DFT results

2H-PbI2 (P-3m1), sheet, 1 layer by r2SCAN+rVV10 → CBM depth below vacuum 3.6 eV
monoclinic AlGa3PAs2Sb (#8) by GFN1-xTB (tight binding) → Hill-averaged shear modulus G_H 26.90 GPa, VRH Young's modulus 70.39 GPa, highest phonon frequency at q = 0 for the cell used in the calculation 361.1 1/cm, ΔE_mix vs. P-42m Ga4PAs2Sb and P-42m Al4PAs2Sb -26.11 meV per atom, Poisson's ratio ν_H in the Hill approximation 0.308, H_V (empirical estimate) 4.062 GPa
orthorhombic HfTiZr2O8 (#21) by GGA-PBE → static relative permittivity 25
Bi2Sb2SeTeS4, freestanding sheet by DFT-LDA (remark: doubtful) → CBM depth below vacuum 5.0 eV
trigonal InGaSbAs (11-20) surface (#156), thickness t = 6.6 Å by GGA-PBEsol (remark: doubtful: it includes the strain energy of another functional's geometry) → surface energy γ 0.5 J/m²
rhombohedral Co3NiSi4 (#146), aluminum at the silicon position (next to 6 Co, 1 Ni and 6 Si), 6.25% Al-doped by r²SCAN → DOS within ~0.4 eV of E_F 0.313 states/eV per atom
CaCuP (P63/mmc) by GGA-PBEsol → formation energy per atom -0.9 eV per atom
monoclinic Nb2W2S5Te3 (#8) by HSE → computed energy band gap 0.0 eV
monoclinic MgV2O6 (magnesium metavanadate) (#12), (010) face, thickness t = 5.2 Å by LAK → CBM depth below vacuum 5.1 eV
ordered ZrSe1.5S0.5, freestanding sheet by GGA-PBE → average electron effective mass 0.37 m0
AlB2-type CaGa2 (11-20) surface (#191), thickness t = 6.5 Å by r²SCAN → DOS within ~0.2 eV of E_F 0.966 states/eV per atom
monoclinic ordered Hf0.5Zr0.5S2 (#12), freestanding sheet, 1 layer thick by DFT-LDA → CBM depth below vacuum 5.5 eV
L10 PdPt (P4/mmm), (101) surface, 9.1 Å film by GGA-PBE → DOS within ~0.2 eV of E_F 2.030 states/eV per atom
Ge7Si (P3m1) by GGA-PBE → cell parameter a 4.045 Å, lattice constant c 13.24 Å
4H-SiC (P63mc), (10-10) surface, 5.3 Å film, hydrogen-capped by PET-OMat-S (machine-learned potential) → surface energy referenced to the bulk and molecular H2 -0.170 J/m²
orthorhombic MnFe3 (010) surface (#65), thickness t = 3.9 Å by DFT-LDA (remark: doubtful: it includes the strain energy of another functional's geometry) → surface energy γ 3.0 J/m²